Computed values

DFT (PBE) gives P substituting for Se (site 1 of 4) in SiSSe (P1) (8.33% P) a total magnetization of the cell of 1 μB and a maximum local spin moment of 0.761 μB. r2SCAN meta-GGA predicts that Sb replacing Ge (Sb_{Ge}) in tetragonal GeO2 (1 in 8) has a unit cell dimension a of 4.489 Å, a c lattice constant of 2.945 Å, an average distance from the impurity site to the 6 nearest atoms of 2.015 Å and a change in average atomic volume of 5.847 %. PBEsol+D3(BJ) predicts that Ge replacing N (Ge_{N}) in a sheet of BN (1 in 16) has a conduction band minimum below the vacuum level of 4.71 eV. DFT-LDA gives the (100) surface of LaNi2P2 (I4/mmm) (4.0 Å film) (remark: doubtful: it includes the strain energy of another functional's geometry) a surface energy per unit area of 1.59 J/m^2. DFT (PBEsol) gives the (111) surface plane of bcc Fe (8.9 Å film) a nearest-neighbor distance averaged over all atoms of 2.355 Å, a film thickness (nucleus to nucleus) of 7.862 Å and a shortest interatomic distance of 2.318 Å. SevenNet-l3i5 (machine-learned potential) predicts that WSeTe (P63mc, No. 186) (remark: doubtful: it includes the strain energy of another functional's geometry) has a ΔHf of -0.30 eV/atom. r2SCAN meta-GGA gives the (110) surface of Si2CGe (I-42d) (7.0 Å film) a surface energy per unit area of 1.65 J/m^2. PBE+D3(BJ) predicts that MoSSe (Imm2) has a calculated smallest valence-to-conduction band gap at the same k-point of 1.313 eV.